First-principles data

F at the Se position in monoclinic yttrium copper selenide YCuSe2 [C2/m] (4i site at (0.38, 0, 0.71)) was studied in r²SCAN with HSE06 band edges, where its (+/-) defect level above the top of the valence band equals 1.71 eV and its (+/-) defect level below the bottom of the conduction band equals 0.26 eV. A Sc-site vacancy in orthorhombic scandium gallium telluride Sc3GaTe6 [Cmc21] (site 8b, x/a = 0.18, y/b = 0.4, z/c = 0.11) was studied in r²SCAN+rVV10 with HSE06 band edges, where its (+/-) defect level above the top of the valence band equals 0.25 eV, its (+/-) defect level below the bottom of the conduction band equals 0.80 eV, its (-/3-) defect level above the top of the valence band equals 0.47 eV and its (-/3-) defect level below the bottom of the conduction band equals 0.58 eV. Within HSE06 hybrid DFT, a Ga-site vacancy in cubic indium gallium phosphide In7GaP8 [F-43m] (remark: further charges may be stable) is found to have a (+/3-) defect level above the top of the valence band of 1.09 eV and a (+/3-) defect level below the bottom of the conduction band of 0.32 eV. Within r²SCAN with HSE06 band edges, a S-site vacancy in orthorhombic silver gallium sulfide (at (0.1, 0.14, 0.61), Wyckoff 4a) is found to have a (2+/0) defect level above the top of the valence band of 0.92 eV, a (2+/0) defect level below the bottom of the conduction band of 1.46 eV, a (0/-) defect level above the top of the valence band of 1.78 eV, a (0/-) defect level below the bottom of the conduction band of 0.61 eV, a (-/2-) defect level above the top of the valence band of 2.33 eV and a (-/2-) defect level below the bottom of the conduction band of 0.05 eV. Within r²SCAN+rVV10 with HSE06 band edges, Ba at the K position in monoclinic KAgHfTe2Se [P21/m] is found to have a (+/0) defect level above the top of the valence band of 0.59 eV and a (+/0) defect level below the bottom of the conduction band of 0.03 eV. The C–Hf complex (C_O–Hf_Si) in α-quartz silica was studied in r2SCAN meta-GGA (remark: C_O–Hf_Si(-1) has rearranged away from the named sites; C_O–Hf_Si(-2) has rearranged away from the named sites), where its (-/2-) defect level above the top of the valence band equals 4.13 eV. Within r²SCAN with HSE06 band edges, interstitial H in monoclinic WO3 [P21/c] is found to have a (+/0) defect level above the top of the valence band of 2.90 eV and a (+/0) defect level below the bottom of the conduction band of 0.00 eV. An interstitial H atom in monoclinic calcium cadmium oxide Ca9CdO10 [C2/m] was studied in r²SCAN with HSE06 band edges, where its (+/-) defect level above the top of the valence band equals 3.66 eV and its (+/-) defect level below the bottom of the conduction band equals 1.43 eV. Within HSE06 hybrid DFT, N at the O position in zinc metagermanate ilmenite is found to have a (+/0) defect level above the top of the valence band of 0.85 eV, a (+/0) defect level below the bottom of the conduction band of 3.57 eV, a (0/-) defect level above the top of the valence band of 2.26 eV and a (0/-) defect level below the bottom of the conduction band of 2.16 eV. An interstitial H atom in cubic Bi12GeO20 [I23] was studied in r²SCAN with HSE06 band edges, where its (+/-) defect level above the top of the valence band equals 2.90 eV and its (+/-) defect level below the bottom of the conduction band equals 0.73 eV. La at the Ba position in orthorhombic barium silver tin selenide BaAg2SnSe4 [I222] was studied in HSE06 hybrid DFT (remark: further charges may be stable), where its (+/-) defect level above the top of the valence band equals 0.76 eV and its (+/-) defect level below the bottom of the conduction band equals 0.11 eV. A Sr-site vacancy in monoclinic SrHg2O2Cl2 [P21/c] was studied in r²SCAN with HSE06 band edges (remark: further charges may be stable), where its (2+/0) defect level above the top of the valence band equals 0.93 eV, its (2+/0) defect level below the bottom of the conduction band equals 2.15 eV, its (-/2-) defect level above the top of the valence band equals 1.43 eV and its (-/2-) defect level below the bottom of the conduction band equals 1.65 eV. A Zn-site vacancy in chalcopyrite-type zinc silicon phosphide was studied in HSE06 hybrid DFT, where its (-/2-) defect level above the top of the valence band equals 0.75 eV and its (-/2-) defect level below the bottom of the conduction band equals 1.24 eV. Mg at the Ga position in orthorhombic barium gallium fluoride BaGaF5 [P212121] was studied in r²SCAN with HSE06 band edges (remark: further charges may be stable), where its (0/-) defect level above the top of the valence band equals 3.10 eV and its (0/-) defect level below the bottom of the conduction band equals 5.44 eV. A F-site vacancy in tetragonal lithium calcium thulium fluoride LiCaTmF6 [P42nm] (Wyckoff site 4c, atomic coordinates 0.2, 0.2, 0.51) was studied in DD-RSH-CAM (remark: further charges may be stable; 4f levels left out), where its (+/0) defect level above the top of the valence band equals 10.77 eV, its (+/0) defect level below the bottom of the conduction band equals 2.83 eV, its (0/-) defect level above the top of the valence band equals 11.66 eV and its (0/-) defect level below the bottom of the conduction band equals 1.94 eV. S vacancy in Mo2Se3S [P3m1] was studied in r²SCAN+rVV10 with HSE06 band edges, where its (0/-) defect level above the top of the valence band equals 0.87 eV and its (0/-) defect level below the bottom of the conduction band equals 0.35 eV.